Simulation summary

r²SCAN+rVV10//rev-vdW-DF2 gives the reaction C2H5* → C2H4* + H* on Si-terminated ZrSi2(021) (axes c < a < b) (remark: the same calculation in rev-vdW-DF2 missed its lab check) an Ea from the adsorbed reactant of 1.69 eV.
PBEsol + non-self-consistent spin-orbit coupling on rescaled r²SCAN geometries gives IrAl (space group Pm-3m) (remark: not checked against measurements) a bulk ballistic conductance per unit area along [11̄0] at 300 K of 0.307 ×10¹⁵ S/m².
optB86b-vdW on r²SCAN geometries predicts that Ga migration by the vacancy mechanism in Al3Sc (space group Pm-3m) (on Al's site, paired with a vacancy of Al, rich limits set by the pure elements or spontaneous vacancies, ignoring other compounds) (remark: the same calculation in r2SCAN missed its lab check; diffusion in real samples may be far faster) has an activation energy of diffusion with equilibrium vacancies, Al-rich of 2.37 eV and an activation energy of diffusion with equilibrium vacancies, Sc-rich of 1.73 eV.
LAK on r²SCAN geometries gives a Zn atom (bonded to 4 O; 3.57 Å from the defect) at an O vacancy holding one H (charge -1; as H on metal; the missing O was bonded to 2 Ga and 1 Zn; nearest metals Ga at 1.7 Å, Zn at 1.8 Å, Ga at 2.5 Å, Zn at 3.1 Å and Zn at 3.3 Å) in amorphous Ga-Zn mixed oxide with a molar Ga-to-Zn ratio of 1:5 (remark: such values missed their lab check; a learned potential made the glass; metals trap two of the electrons, and in HSE06 such forms are almost never as stable as charge +1) a ⁶⁷Zn quadrupolar coupling constant C_Q of 26.5 MHz.
RPBE//rev-vdW-DF2 predicts that the reaction NH3* → NH2* + H* on Rh(111) precovered with 3.0 CH2CHCH2 per nm² (1.01 nm² cell) has an Ea from the adsorbed reactant of 1.34 eV, an Ea of the reverse step, with the products adsorbed apart as the reference of 1.11 eV, an Ea,app (from the gas-phase reactant) of 1.30 eV and a transition-state destabilization relative to the clean surface, both energies referenced to the gas (positive = less stable) of 0.37 eV.
HSE06//r²SCAN+rVV10 gives Si(111), with one CH3 on each top Si atom (remark: a thin slab's edges, which may be those of its other face) a valence-band maximum (VBM) referenced to the vacuum level of -4.22 eV and an E_CBM − E_vac of -2.56 eV.
transition-state theory on rev-vdW-DF2//r²SCAN+rVV10 gives the reaction OH* + MeSO3H → O3SMe* + H2O (MeSO3H = methanesulfonic acid) on amorphous HfO₂ with 6.7 OH/nm² (supercell area 1.19 nm², p_gas = 10 Pa) (remark: this method missed its lab check on sticking probabilities; no saddle was found; one patch of a glass that a learned potential made; other bonds change too; with estimated vibrations) a log10 of the net turnover frequency in s⁻¹ at 150 °C, neglecting competing reactions of 4.4, a log10 of the net turnover frequency in s⁻¹ at 250 °C, neglecting competing reactions of 3.0, a log10 of the net turnover frequency in s⁻¹ at 350 °C, neglecting competing reactions of 2.4 and a log10 of the net turnover frequency in s⁻¹ at 450 °C, neglecting competing reactions of 2.4.
ωB97X-D3(BJ) predicts that the Pt(CH₃)₂(CO)₂ + AlCl₃ → Pt(CH₃)Cl(CO)₂ + Al(CH₃)Cl₂ ligand-exchange transition state in the gas phase (singlet PES) has a forming Al–C bond length of 2.00 Å and a forming-bond Al-C Mayer BO of 0.88.
r²SCAN+rVV10 predicts that w-Al₀.₆₇Sc₀.₃₃N:In with In at 4.17% of cation sites (zero external stress, random alloy modelled by one Al₃₀Sc₁₆In₂N₄₈ SQS) has a mean Born effective charge of N, ⊥ c of -2.76 e and a mean Born dynamical charge of N along [0001] or [001] (c axis) of -2.93 e.
r²SCAN with semicore states predicts that a Ga atom (bonded to 4 O at 1.82 to 1.94 Å) in amorphous Ga2O3 (defect-free, quenched sample 1) (remark: such values missed their lab check; a learned potential made the glass) has a ⁷¹Ga QCC (C_Q) of 17.7 MHz.
DFT-r2SCAN predicts that titanium-doped Hf₀.₅Zr₀.₅O₂, monoclinic P21/c polymorph, 6.25% cation-site doping (-2% biaxial strain relative to the polar phase's (111) plane, lowest-energy orientation for this phase, one Hf₁₅Zr₁₅Ti₂O₆₄ SQS cell) (remark: not checked against measurements; the monoclinic phase is strongly distorted) has a mean static dielectric constant at fixed strain of 22.4, an εzz(0) at fixed strain, z along the film normal, long axis ≈55° and twofold axis ≈55° from z, z within its acute angle of 20.9, a ⟨ε∞⟩ of 4.78, a smallest principal component of the clamped static dielectric tensor of 16.2, a second-largest principal static permittivity at constant strain of 22.3 and a largest principal low-frequency dielectric constant, clamped (fixed strain) of 28.7.
r²SCAN-D4//ωB97X-D3(BJ) gives the reaction OsF₄(g) + e⁻ → OsF₃⁺(g) + F⁻(g) + e⁻ (remark: not checked against measurements; a ground state's spin is unsure) a minimum energy thermochemically required for the reaction at 0 K of 10.69 eV.
DFT-HSE06 predicts that MAX-phase Ti₂GaC (crystal structure from r2SCAN) has an average Fermi velocity of 6.39 ×10⁵ m/s.
PBE0-D3(BJ)//ωB97X-D3(BJ) predicts that the gas-phase dissociative electron attachment e⁻ + SiHMe(OEt) → SiH(OEt) + CH3⁻ (remark: not checked against measurements) has a minimum energy thermochemically required for the reaction at 0 K of 2.46 eV.
ωB97X-D3(BJ) gives gaseous MoO2(NH2) (name: amidodioxomolybdenum) a net Hirshfeld charge on the Mo atom of 0.84 e, a Hirshfeld (stockholder) charge of each O atom of -0.39 e, a Hirshfeld charge on the NH2 ligand of -0.07 e, a Hirshfeld ρs(Mo) of 0.95, a Hirshfeld spin density on each oxygen atom of 0.03 and a net spin population on the amido moiety in the Hirshfeld scheme of 0.00.
PBE0-D3(BJ)//ωB97X-D3(BJ) gives the gas-phase activation of NH₃ by Ir(acac)(CO) to give the oxidative-addition product IrH(acac)(NH₂)(CO) (acac: acetylacetonate) (remark: the same calculation in ωB97M-V missed its lab check on activation energies) a ΔH‡(298 K) relative to separated reactants on the singlet surface of -72.6 kJ mol⁻¹.
transition-state theory on optB88-vdW//r²SCAN+rVV10 predicts that (tert-butyl)phosphine adsorbed on amorphous Al2O3 with 7.2 OH per nm² (1.11 nm² cell, gas at 10 Pa) (remark: not checked against measurements; one patch of a glass that a learned potential made; the slab has a lower form) has a log10 of the equilibrium site occupancy (fraction of sites) by the intact molecule at 250 °C, neglecting reactions of -4.1.
HSE06 ΔSCF on r²SCAN geometries gives hafnium replacing silicon next to arsenic replacing silicon (Hf_Si–As_Si) in quartz (silica) (space group P3₂21) (charge +1, atom: Hf with 4 O at 1.90 to 1.99 Å, part of the defect) (remark: such values missed their lab check, which had only other elements; the frozen core may make Hf's shifts 10 to 20% too large) a Hf 4f XPS chemical shift vs. Hf on the Si site (q = 0) of 1.16 eV.
ωB97M-V//ωB97X-D3(BJ) gives F⁻ production by DEA to gas-phase CH₂FCF₂ with CH₂FCF as the neutral fragment (parent molecule: 1,1,2-trifluoroethyl radical) (remark: not checked against measurements) a minimum energy thermochemically required for the reaction at 0 K of 1.19 eV.
optB88-vdW//rev-vdW-DF2 predicts that the reaction Mo(Cp)* → Mo* + (Cp)* on Si-terminated Mo3Si(110) (remark: this method puts whole depositions too far uphill) has an energy of reaction with all species adsorbed separately of 2.08 eV.
transition-state theory on optB88-vdW//r²SCAN+rVV10 gives the reaction Ru(tmm)(CO)3 → Ru(tmm)(CO)2* + CO (Ru(tmm)(CO)3 = tricarbonyl(trimethylenemethane)ruthenium) at a full inhibitor layer of HCOOH (bound by HCOOH + NH2* → CHO2* + NH3; 4.3 per nm²) on amorphous Si₃N₄ with surface densities of 4.3 NH₂ and 4.3 NH per nm² (supercell area 1.16 nm², p_gas = 10 Pa) (remark: not checked against measurements; an unconfirmed saddle; its edge-sharing tetrahedra may be unusually reactive; one patch of a glass that a learned potential made; the slab has a lower form; with estimated vibrations) a log10 of the net turnover frequency in s⁻¹ at 150 °C, neglecting competing reactions of -11.1, a log10 of the net turnover frequency in s⁻¹ at 250 °C, neglecting competing reactions of -9.0 and a log10 of the net turnover frequency in s⁻¹ at 350 °C, neglecting competing reactions of -7.6.
ωB97M-V/SMD//B3LYP-D4 with no outer waters predicts that [CoCl₂(H₂O)₄]⁺(aq) (singlet state, octahedral geometry) (remark: a closed shell was kept, though an open one is lower) has a HOMO eigenvalue of -10.670 eV, a LUMO eigenvalue (state may have diffuse character) of -1.520 eV, a solvation energy from a continuum solvent model of -345.7 kJ mol⁻¹ and an electric dipole moment μ (centre-of-mass origin) of 3.81 D.
B3LYP-D4/C-PCM with 12 explicit outer waters gives aqueous [Y(NO3)(H2O)7]²⁺ (dodecahedral, singlet, ligand bound by 1 O; ligand, in any protonation state: nitrate) a mean Y–O_ligand bond distance of 2.428 Å, a mean Y–O(water) bond distance of 2.407 Å, a number of H-bonds donated to outer-shell waters of 14 and a total number of HBs accepted from the outer solvating waters of 4.
CCSD(T) with measured sublimation enthalpies gives the reaction Mo(N(CH3)2)4(g) + 3 BH3(g) → Mo(s) + 3 BH2N(CH3)2(g) + HN(CH3)2(g) + H2(g) a reaction enthalpy ΔH at T = 298 K of -6.99 eV.
ωB97M-V//ωB97X-D3(BJ) predicts that the gas-phase dissociative electron attachment e⁻ + ZnCl(Me-amd) → Zn(Me-amd) + Cl⁻ (Me-amd: N,N'-dimethylacetamidinato) (remark: not checked against measurements) has a minimum energy thermochemically required for the reaction at 0 K of 1.11 eV.
DFT-r2SCAN gives Si3Ge (P-4m2) with In on 2.08% of the Ge sites (2.5×10²⁰ cm⁻³) (ordered alloy, periodic array of neutral dopants, at the undoped r2SCAN lattice) (remark: not checked against measurements) a spin-orbit correction to the Fermi level's depth below the valence band maximum of the undoped host with rigid bands at the same hole density of 0.035 eV.
r²SCAN+rVV10//rev-vdW-DF2 predicts that the reaction SiHCH3* → SiCH3* + H* on Si-terminated C54-TiSi2(111) (remark: not checked against measurements) has an energy of reaction with all species adsorbed separately of -0.02 eV.
DFT (LDA) gives wurtzite Al₀.₇₅Sc₀.₂₅N with 8.33% of the anions replaced by P (fully relaxed, single Al₃₆Sc₁₂P₄N₄₄ SQS, single domain) (remark: not checked against measurements) a piezoelectric stress coefficient e33 of 2.48 C/m2, a piezoelectric stress coefficient e31 of -0.69 C/m2, a piezoelectric stress coefficient e15 of -0.24 C/m2 and an effective e31 of a clamped film of -1.93 C/m2.
LAK on r²SCAN geometries gives an In atom (bonded to 5 O; to 6 O without the defect; 2.38 Å from the defect) at an O vacancy holding one H (charge +1; as H on metal; the missing O was bonded to 4 In; nearest metals In at 2.1 Å, In at 2.1 Å, In at 2.4 Å, In at 2.5 Å and In at 3.6 Å) in amorphous In-Zn mixed oxide with a molar In-to-Zn ratio of 1:1 (remark: such values missed their lab check, which had only other elements; a learned potential made the glass) a ¹¹⁵In quadrupolar coupling constant C_Q of 250 MHz.
PBE0-D3(BJ)//ωB97X-D3(BJ) predicts that gaseous Ir(SiH3) (name: (silyl)iridium) (remark: the singlet is spin-contaminated, so the true gap is probably about twice this) has a ΔE(triplet → singlet) excluding zero-point energy of 0.25 eV.
DFT-r2SCAN predicts that an O atom (bonded to 2 In and 1 Ga; 2.98 Å from the defect) at an O vacancy holding one H (charge +1; as H on metal; the missing O was bonded to 2 In and 2 Zn; nearest metals Zn at 1.8 Å, Zn at 2.0 Å, In at 2.3 Å, In at 2.6 Å and Ga at 3.4 Å) in amorphous In-Ga-Zn-O (In:Ga:Zn = 2:1:1) (remark: such values missed their lab check; a learned potential made the glass) has an electric quadrupole coupling constant C_Q of the O-17 nucleus of 4.79 MHz and an electric field gradient asymmetry parameter of 0.57.
HSE06 on r²SCAN geometries predicts that an O atom (bonded to 2 In, 1 Ga and 1 Zn; 3.31 Å from the defect) at an O vacancy holding two H (charge 0; as two H on metals; the missing O was bonded to 3 In and 1 Ga; nearest metals Ga at 1.7 Å, In at 2.1 Å, In at 2.3 Å, In at 2.6 Å and Zn at 3.4 Å) in a-InGaZnO₄ (remark: such values missed their lab check; a learned potential made the glass) has an electric quadrupole coupling constant C_Q of the O-17 nucleus of 2.34 MHz.